| Formula | Symmetry | System | Functional | Remark | Result |
|---|---|---|---|---|---|
| hexagonal PbTe (lead telluride) | P63/mmc | (11-20) in-plane biaxial strain of -2.4% | GFN1-xTB (tight binding) | - | energy relative to the unstrained cell 9.560 meV/atom; mean in-plane stress, positive in tension -2.132 GPa |
| cubic Ta3W | Fm-3m | keeping the V3W lattice | LDA | without LO-TO splitting | highest zone-center phonon frequency 271 cm⁻¹ |